Within r²SCAN+rVV10, D8₈ Mn₅Si₃ is found to have a lattice constant a of 6.942 Å and a lattice constant c of 4.806 Å. In experiments on it, a = 6.912, c = 4.81 Å (hexagonal).
C14 YOs₂ was studied in r²SCAN, where its volume equals 17.9 Å³ per atom.
NaFeO2 (Pna21) was studied in vdW-DF2, where its spin moment of Fe equals 3.26 μB. As measured, it has an ordered moment of 4.2 μB (β, for Fe, 290 K).
LaTi2Al20 (Fd-3m) was studied in r²SCAN+D3, where its formation energy equals -0.24 eV per atom.
tetragonal KHF₂ was studied in PBE, where its formation energy equals -2.28 eV per atom. In experiments on it, the formation enthalpy is -219.98 kcal/mol (298 K).
colquiriite-type LiSrAlF₆ was studied in r²SCAN+D3, where its volume equals 12.5 Å³ per atom.
Within PBE, vacancy-ordered double perovskite Rb₂SnBr₆ (Fm3̄m) is found to have a volume of 37.0 Å³ per atom.
Ba₂Cu₃O₄Cl₂ (I4/mmm) was studied in LDA, where its magnetic moment equals 0.06 μB per atom.
Within HSEsol, full-Heusler Rh₂MnGe is found to have a spin moment of Rh of 0.50 μB and a spin moment of Mn of 4.05 μB.
CuSO4·5H2O (P-1) was studied in r²SCAN+rVV10, where its calculated band gap equals 1.59 eV.
Bi2Ga4O9 (Pbam) was studied in r²SCAN, corrected for spin-orbit coupling, where its formation energy equals -1.78 eV per atom.
gray As (R-3m) was studied in vdW-DF3-opt2, where its lattice constant a equals 3.803 Å and its lattice constant c equals 10.539 Å. Experimentally, it has a = 3.76, c = 10.555 Å (arsenic structure, 299 K, X-ray diffraction).